crystal, symmetry, case, theory, remark, result
Ge2RuNbO6, R3, -, vdW-DF2, -, density of electronic states g(E) within roughly 0.2 eV on either side of the Fermi level 0.391 states/eV per atom; spin polarisation of the electronic states near the Fermi level -85.55 %; highest spin moment of any atom 0.723 Bohr magnetons
BaAl2Ge2, I4/mmm, -, r2SCAN, doubtful: it relaxed to a cell whose proportions differ from the given one's by over 8%, density of electronic states g(E) within roughly 0.2 eV on either side of the Fermi level 0.184 states/eV per atom
YV2Sn2 intermetallic, I4/mmm, in the unit cell of YV2Ge2, OFR2, -, density of electronic states g(E) within roughly 0.2 eV on either side of the Fermi level 0.429 states/eV per atom
TiNb2TaC4 (titanium niobium tantalum carbide), Pmmm, -, LDA (VWN), -, density of electronic states g(E) within roughly 0.2 eV on either side of the Fermi level 0.353 states/eV per atom
Ag7Pt intermetallic, Fm-3m, in the unit cell of Rh7Pt, BEEF-vdW, -, density of electronic states g(E) within roughly 0.2 eV on either side of the Fermi level 0.211 states/eV per atom
Cu2ZnPbTe4 (copper zinc lead telluride), I-42m, -, r2SCAN, -, density of electronic states g(E) within roughly 0.2 eV on either side of the Fermi level 0.270 states/eV per atom
Pd5Ge, C2/m, on the lattice of Ni5Ge, HSE06, -, density of electronic states g(E) within roughly 0.2 eV on either side of the Fermi level 0.388 states/eV per atom
ZrPdP, P-62m, -, PBEsol, -, density of electronic states g(E) within roughly 0.2 eV on either side of the Fermi level 0.672 states/eV per atom; G_VRH 80.03 GPa; Young's modulus E in the Hill approximation 209.1 GPa; elastic modulus C11 277.0 GPa; elastic modulus C12 136.6 GPa; elastic modulus C13 132.4 GPa
ZrAuAg4, P6/mmm, on the lattice of ZrAuZn4, r2SCAN+SOC, -, density of electronic states g(E) within roughly 0.2 eV on either side of the Fermi level 0.468 states/eV per atom
WCu6Sn intermetallic, P4/mmm, in the unit cell of WRh6Sn, PBEsol, -, density of electronic states g(E) within roughly 0.2 eV on either side of the Fermi level 0.679 states/eV per atom
Ti6AgSb2 (titanium silver antimonide), P-62m, -, r2SCAN, -, density of electronic states g(E) within roughly 0.2 eV on either side of the Fermi level 0.805 states/eV per atom
MgRuAgSi (magnesium ruthenium silver silicide), F-43m, -, SCAN, -, density of electronic states g(E) within roughly 0.2 eV on either side of the Fermi level 0.443 states/eV per atom; Fermi-surface average of vF 6.587 10⁵ m/s
CaLa2Te3, P-3m1, -, HSE06, -, density of electronic states g(E) within roughly 0.2 eV on either side of the Fermi level 0.314 states/eV per atom
Mg3Sc3Cu2, P-62m, -, MS-PBEl, -, density of electronic states g(E) within roughly 0.2 eV on either side of the Fermi level 0.939 states/eV per atom
CoNi3Cu2Sn2 intermetallic, Fmmm, under 6 GPa, PBEsol, -, density of electronic states g(E) within roughly 0.2 eV on either side of the Fermi level 0.428 states/eV per atom
Ta2AgCu intermetallic, P4mm, -, TM, doubtful: the cell isn't fully relaxed, density of electronic states g(E) within roughly 0.2 eV on either side of the Fermi level 0.898 states/eV per atom; Fermi-surface average of vF 3.578 10⁵ m/s